Calculated properties

hafnium oxide (HfO2) [Pca21], nitrogen replacing oxygen, on the O site with 3 Hf neighbours at a mean 2.10 Å, net spin 1 μB at charge +2 and 0 μB at charge +1, in a metastable form at charge +1
functional: r2SCAN
remark: from an extrapolated curve; such barriers missed their lab check, and real ones can be far lower
hole capture barrier E_b (classical, CCD, initial charge state q = +1): 0.01 eV

4H-SiC [P63mc], complex formed by magnesium replacing silicon and germanium replacing silicon, on the hexagonal site of Si and the quasi-cubic site of Si, net spin 1 μB at charge -1 and 0 μB at charge -2
functional: r2SCAN
remark: the pair isn't bound at some charges; such barriers missed their lab check, and real ones can be far lower
classical electron-capture energy barrier from the crossing of the configuration-coordinate curves, initial charge -1: 1.08 eV
Marcus barrier for electron capture in charge state -1: 1.87 eV
activation barrier for capture of a hole at charge -2, Marcus model: 0.41 eV